Calculated properties

r2SCAN+rVV10//rev-vdW-DF2 predicts that the reaction Ru(CH2CHCHCH2)(CO)3(g) + 4 (CH3)2NNH2(g) → Ru(s) + 4 CH3NCH2(g) + 4 HCN(g) + 3 CO(g) + 7 H2(g) (remark: this method missed its lab check, putting depositions too far uphill) has an electronic reaction energy of 10.98 eV, a reaction free energy with each gas at 1 bar (200 °C) of -0.09 eV, a reaction free energy with each gas at 1 bar (300 °C) of -1.95 eV and a reaction free energy with each gas at 1 bar (400 °C) of -3.83 eV.